DFT results

[mBEEF] Sc3HfSn2C2 (space group P3m1): DOS near E_F (about ±0.2 eV) = 0.320 states/eV per atom
[r²SCAN] K2NiF4-type Ca₂SiO₄ (space group #139): a-axis length = 3.566 Å, length of lattice vector c = 11.64 Å, crystallographic density D_x = 3.864 g/cm^3, mean distance to the closest neighbouring atom = 1.941 Å [experiment: a = 3.564, c = 11.66 Å (K2NiF4 type, synthesized at 22-26 GPa, powder X-ray diffraction); Ca2SiO4 (β, P21/c): density 3.27 g/cm³ (298 K)]